First-principles data

A substitutional P impurity at the Mg site (P_Mg) in rutile magnesium fluoride in #136 was studied in HSE06 hybrid DFT, where its distance from the P atom to its nearest neighbour, F (charge -1) equals 2.05 Å, its displacement of the P atom from the lattice site (charge -1) equals 0.03 Å, its distance from the P atom to its nearest neighbour, F (charge -2) equals 1.67 Å, its displacement of the P atom from the lattice site (charge -2) equals 1.24 Å, its distance from the P atom to its nearest neighbour, F (charge -3) equals 1.79 Å and its displacement of the P atom from the lattice site (charge -3) equals 1.34 Å.